* Ca₂IrPd₃Ga₄ (No. 115): r²SCAN interband ε2 at 0.5 eV 106, interband ε2 at 0.75 eV 76, interband ε2 at 1 eV 33, interband ε2 at 1.25 eV 31, interband ε2 at 1.5 eV 21, interband ε2 at 2 eV 16
* Y₂Te₃ (yttrium(III) telluride) (No. 166): r²SCAN+rVV10 V/N 34.6 Å³ per atom